[vdW-DF] Rb2NaNbOF5 (space group I4mm), S substituting for F (4-fold site), 1 in 20 (remark: doubtful: the average over energy may be far from the value at the Fermi level itself, and can even change the other way): density of states within about 0.4 eV of the Fermi energy = 0.276 states/eV per atom
[HSE] K2CdAsH (space group No. 11), neutral O at an interstitial site, supercell of 30 atoms: calculated largest eigenvalue gap in the neighborhood of the Fermi level = 1.754 eV, calculated E_gap (HOMO-LUMO) = 1.754 eV
[HSE12+SOC] La3Al3Si (space group No. 44), (010) surface plane, t_film = 6.6 Å: density of states within about 0.2 eV of the Fermi energy = 0.580 states/eV per atom
[rVV10] Sn4S7Te (space group Pm), neutral S-on-Sn antisite (site 1 of 4), 24-atom cell, from the pure elements: defect formation enthalpy ΔH_f = 2.13 eV
[SCAN+rVV10] RbKCaH4 (space group I4mm), neutral K vacancy, 35-atom cell, from the pure elements (remark: doubtful: it includes the strain energy of another functional's geometry): defect formation enthalpy ΔH_f = 3.74 eV
[rVV10] 4Hc-TaSe2: density of states within about 0.4 eV of the Fermi energy = 0.690 states/eV per atom
[GGA-PBEsol] HoVO4 (space group I41/amd), (110) surface, 7.5 Å film: total magnetic moment per atom = 0.67 Bohr magnetons per atom
[LDA] Fe5CoRh2 (space group I4/mmm): S-wave velocity of the polycrystalline material = 3.200 km/s, Debye temperature (elastic) = 469.1 K
[LDA] WMoSSe3 (space group No. 6), free-standing 2D crystal, thickness of 2 layers (remark: doubtful): E_vac − E_CBM = 4.58 eV
[r²SCAN+rVV10] Hf4InSn (space group No. 124), substitutional Zr on the Hf site, substituted fraction x = 1/16: density of states within about 0.4 eV of the Fermi energy = 0.674 states/eV per atom
[GGA-PBEsol] MgAu6Zn5 (space group Immm), (001) surface, 19.7 Å film: surface energy γ = 1.04 J m⁻²
[GGA-PBEsol] ScMn2Al5 (space group I4/mmm), neutral Al-on-Sc antisite, 32-atom cell: density of states within about 0.4 eV of the Fermi energy = 0.526 states/eV per atom, near-E_F spin polarization = -21.03 %, total spin moment per cell = 17.07 μ_B, highest spin moment of any atom = 2.222 μ_B
[HSE] BaPbHgO2Br2 (space group No. 8), (010) surface plane, t_film = 6.2 Å: calculated direct band gap = 3.840 eV
[HSE] cubic double perovskite Sr2AlNbO6, substitutional Ru on the Al site, substituted fraction x = 1/4 (remark: doubtful): calculated largest eigenvalue gap in the neighborhood of the Fermi level = 1.220 eV
[GGA-PBEsol] beta-Nb2C, (10-10) surface plane, t_film = 20.2 Å: E_vac − E_F = 3.66 eV
[HSE] LuFe4Ge2, (100)-oriented film, about 10 Å thick, with tin in place of the outermost germanium: density of states within about 0.2 eV of the Fermi energy = 0.452 states/eV per atom, near-E_F spin polarization = -25.55 %, highest spin moment of any atom = 3.060 μ_B
[N12] Ir7NiSn3Ge (space group No. 8) (remark: doubtful: it includes the strain energy of another functional's geometry): E_f = -0.16 eV per atom
[TM] GaAl3P3As (space group No. 156), (11-20) surface plane, t_film = 5.8 Å (remark: doubtful: it includes the strain energy of another functional's geometry): surface energy γ = 0.91 J m⁻²
[BLYP] Rh3NiZn4 (space group No. 123), substitutional Au on the Rh site (8-fold site), substituted fraction x = 1/12 (remark: doubtful: it includes the strain energy of another functional's geometry): ΔE_sub = 0.04 eV
[r²SCAN+rVV10+SOC] Ca2Pd3 (space group No. 127), (100) surface plane, t_film = 10.5 Å: density of states within about 0.2 eV of the Fermi energy = 0.367 states/eV per atom
[r²SCAN] Zr5TaRu8Ga2 (space group No. 10): V/N = 16.1 Å³/atom
[rVV10] Hf3TaSe8 (space group P-3m1), neutral Se vacancy (site 3 of 4), 36-atom cell: density of states within about 0.4 eV of the Fermi energy = 0.426 states/eV per atom
[r²SCAN] KTl2TaSe4 (space group No. 121), neutral Tl-on-K antisite, supercell of 32 atoms: average outward displacement of the defect's nearest neighbors = -0.053 angstrom, largest host-atom relaxation distance = 0.056 angstrom
[WC] La8Sn5P (space group I-4), Pb substituting for Sn (site 1 of 2), 1 in 10: density of states within about 0.4 eV of the Fermi energy = 0.758 states/eV per atom